compound, system, functional, remark, stable charge with the Fermi level at the VBM of amorphous InGaZnO4 [e], stable charge with the Fermi level at the CBM of amorphous InGaZnO4 [e]
"substitutional nitrogen (N_O) near the interface in an amorphous Al2O3-on-InGaZnO4 stack, both layers amorphous", "at a depth of 0.6 Å in amorphous InGaZnO4 from interface 2, with 1 Al, 1 Ga and 1 In nearest neighbors", HSE06 hybrid DFT, one site in one model; shallow levels aren't counted; includes a wider rearrangement of the stack; a more oxidized form may be more stable; its depth differs with its charge, 5, -1
N on O's site with added H near the interface of amorphous SiO2 on amorphous InGaZnO4 (model 2), "a-InGaZnO4 side of interface 1, d = 6.4 Å", HISS, one site in one model; shallow levels aren't counted; includes a wider rearrangement of the stack; a more oxidized form may be more stable; its depth differs with its charge, 6, 0.00
Ge on Ga's site with added H near the interface of amorphous HfO2 on amorphous InGaZnO4, 2.9 Å into the amorphous InGaZnO4 from interface 1, TASK, one site in one model; shallow levels aren't counted; includes a wider rearrangement of the stack, 2, 0.00